Ru in #194, randomly distributed substitutional Rh on Ru sites, 6.2 defects per 100 lattice sites / DFT-PBEsol / minimum interatomic distance r_min for Rh-Rh pairs: 2.64 Å / minimum interatomic distance r_min for Rh-Ru pairs: 2.62 Å / minimum interatomic distance r_min for Ru-Ru pairs: 2.59 Å